Computed values

According to HSE06, the Ga-vacancy pair (Ga_Mg–V_O) in rocksalt MgO (charge 0, spin 1/2, about C4v symmetry, nucleus: Ga with 5 O at 2.23 to 2.34 Å, part of the defect and with the most spin) has a ⁶⁹Ga quadrupolar coupling constant C_Q of -17.7 MHz, a η of 0.00, a N↑ − N↓ in the atom's Voronoi cell of 0.236 electrons, an integrated s spin density inside the atomic PAW sphere of 0.262 electrons, a p-orbital spin population in the atom's PAW sphere of -0.006 electrons and a d-orbital spin population in the atom's PAW sphere of -0.002 electrons. At the DD-PBE0 on HSE06 geometries level, the Fe-N pair (Fe_Ga–N_i) in hexagonal GaN (charge +2, spin 2, about C1 symmetry, nucleus: Ga with 4 N at 1.93 to 1.96 Å, 3.18 Å from the atom with the most spin) (remark: may be spin-contaminated) shows a ⁶⁹Ga quadrupolar coupling constant C_Q of -8.19 MHz and a N↑ − N↓ in the atom's Voronoi cell of 0.009 electrons. According to PBEsol on HSE06 geometries, the N-S pair (N_O–S_O) in monoclinic Ga2O3 (charge 0, spin 1/2, on the O site with 3 Ga at a mean 1.91 Å and the O site with 3 Ga at a mean 1.87 Å, about C1 symmetry, nucleus: Ga with 4 O at 1.83 to 1.86 Å, 3.29 Å from the atom with the most spin) (remark: this charge is never the stable one; the sign means little, as η is near 1) has a ⁶⁹Ga quadrupolar coupling constant C_Q of -14.4 MHz. According to DD-PBE0 on HSE06 geometries, the Ga-In pair (Ga_Sn–In_Sn) in tetragonal rutile SnO2 (charge -1, spin 1/2, about Cs symmetry, nucleus: Ga with 6 O at 1.91 to 2.13 Å, part of the defect, 2.13 Å from the atom with the most spin) has a ⁶⁹Ga quadrupolar coupling constant C_Q of -8.92 MHz and a N↑ − N↓ in the atom's Voronoi cell of -0.007 electrons. According to PBEsol on HSE06 geometries, the Li-Zn pair (Li_Zn–Zn_Ga) in InGaZnO4 (P2/m) (Ga and Zn ordered in rows, charge -1, spin 1/2, about C1 symmetry, nucleus: Ga with 4 O at 1.83 to 1.88 Å, 2.65 Å from the atom with the most spin) has a ⁶⁹Ga quadrupolar coupling constant C_Q of 11.4 MHz and a N↑ − N↓ in the atom's Voronoi cell of -0.002 electrons. At the PBEsol on HSE06 geometries level, Ga on Al's site next to interstitial O in alpha-Al2O3 (R-3c) (charge -1, spin 1/2, about C1 symmetry, nucleus: Ga with 6 O at 1.90 to 2.15 Å, part of the defect, 4.08 Å from the atom with the most spin) (remark: this charge is never the stable one) shows a ⁶⁹Ga quadrupolar coupling constant C_Q of 22.5 MHz and a N↑ − N↓ in the atom's Voronoi cell of 0.007 electrons. According to PBEsol on HSE06 geometries, the Ga-N pair (Ga_Zr–N_O) in m-ZrO2 (charge -1, spin 1/2, on the O site with 3 Zr at a mean 2.09 Å, about C1 symmetry, nucleus: Ga with 5 O at 1.93 to 2.16 Å and 1 N at 1.98 Å, part of the defect, 1.98 Å from the atom with the most spin) (remark: this charge is never the stable one) has a ⁶⁹Ga quadrupolar coupling constant C_Q of -16.8 MHz and a N↑ − N↓ in the atom's Voronoi cell of -0.004 electrons. At the HSE06 level, Ga on Si's site next to S on O's site in α-quartz SiO2 (P3221) (charge 0, spin 1/2, about C1 symmetry, nucleus: Ga with 3 O at 1.76 to 1.79 Å and 1 S at 2.34 Å, part of the defect, 2.34 Å from the atom with the most spin) shows a ⁶⁹Ga quadrupolar coupling constant C_Q of 55.5 MHz, a η of 0.24, a N↑ − N↓ in the atom's Voronoi cell of -0.005 electrons, an integrated s spin density inside the atomic PAW sphere of -0.002 electrons and a p-orbital spin population in the atom's PAW sphere of -0.006 electrons.